Calculated properties

According to r2SCAN on r2SCAN+rVV10 geometries, Br-doped 2H-MoSe₂ (P63/mmc) with 1% of Se sites substituted (3.2×10²⁰ cm⁻³) (ordered uncharged dopants in a bulk layered crystal, r2SCAN+rVV10-optimized lattice of the undoped material, spin-orbit effects ignored) (remark: not checked against measurements) has a retained spectral weight (unfolded band, Fermi surface) of 78 %, a Br character of the band at the Fermi surface of 1.1 % and a projected weight of the undoped band on the atom to be replaced, at the Fermi surface of 0.2 %.